DFT results

formula  case  theory  remark  result
CoCp2 adsorbed on bare GaN(10-10)  coverage 1.01 per nm², intact  r2SCAN+rVV10  partly dissociated, with a bond stretched by over 18%  surface preparation energy (distortion to the adsorption geometry) 1.11 eV; E_def(adsorbate) 5.05 eV; interaction energy (E_int) of the distorted fragments, adsorbate and surface -7.88 eV; nonlocal vdW term of the adsorption energy -0.76 eV
tetragonal GeO2  N–N complex (N_O–N_O), charge -1, spin 1/2, about C1 symmetry, nucleus: N with 3 Ge at 1.90 to 1.92 Å, part of the defect and with the most spin  HSE06  -  p-orbital spin population in the atom's PAW sphere 0.558 electrons
freestanding (100)-oriented HfO2 thin film 6 cation layers thick, cut from the ferroelectric orthorhombic Pca2_1 phase  magnesium substituted for hafnium in the outermost cation layer, 1 Mg and 1 oxygen vacancy per 51 Å² (1×2) cell, bare surfaces, polar axis along c  LDA on r2SCAN+rVV10 geometries  the same calculation in r2SCAN+rVV10 missed its lab check; the doped film is only metastable; the doped film is only metastable with the dopants in the middle; includes a rearrangement of a face with the dopants in the middle  E_seg, energy with the dopant at the segregated site minus that with it at the film center -1.493 eV per Mg
amorphous indium gallium zinc oxide with an atomic ratio of In:Ga:Zn = 1:3:6  Zn atom (bonded to 4 O; 2.34 Å from the defect) at interstitial H (charge +1; as a hydroxyl; nearest metals Ga at 2.2 Å, Zn at 2.3 Å, Zn at 2.3 Å, Zn at 2.7 Å and Zn at 2.8 Å)  r²SCAN  not checked against measurements; a learned potential made the glass; includes a lasting rearrangement of the glass; without the cell's charged background, about 0.2 eV higher per unit of positive charge; with the core hole its sign may differ  initial-state Zn 1s core-level binding energy shift relative to the Zn average in the defect-free film 0.28 eV; initial-state ΔBE(Zn 1s) vs. the same atom without the defect -0.07 eV